interstitial H near the interface of SiO2 on Si(111) (0.1 Å into the amorphous SiO2 from interface 2, bonded to 2 Si at charge +1, bonded to 1 Si at charge -1) was studied in HSE06 (remark: one site in one model), where its net spin moment of the cell at charge +1 equals 0.00 μ_B, its H–Si bond length, the shortest bond of the H atom, in charge state +1 equals 1.61 Å and its intrinsic atomic orbital (IAO) partial charge of H in charge state +1 equals -0.14 e.
Within HSE06, interstitial H near the interface of SiO2 on the polar faces of 4H-SiC (1.0 Å into the 4H-SiC from interface 1, the Si face, (0001), of 4H-SiC against SiO2, bonded to 1 C + 1 Si at charge +1, bonded to 3 Si at charge -1) (remark: one site in one model) is found to have a net spin moment of the cell at charge +1 of 0.00 μ_B, a H–C bond length, the shortest bond of the H atom, in charge state +1 of 1.121 Å and an intrinsic atomic orbital (IAO) partial charge of H in charge state +1 of 0.13 e.
Within HSE06, a Ga vacancy with added 3 H near the interface of amorphous SiO2 on amorphous InGaZnO4 (model 2) (d_int = 2.4 Å (in a-InGaZnO4, from interface #1)) (remark: one site in one model) is found to have a net spin moment of the cell at charge 0 of 0.00 μ_B.
Within HSE06, N on O's site with added H near the interface of amorphous Al2O3 on amorphous InGaZnO4 (2.7 Å into the amorphous InGaZnO4 from interface 2) (remark: one site in one model) is found to have a net spin moment of the cell at charge +1 of 1 μ_B and a largest atomic Hirshfeld spin population, on N, charge state +1 of 0.77 μ_B.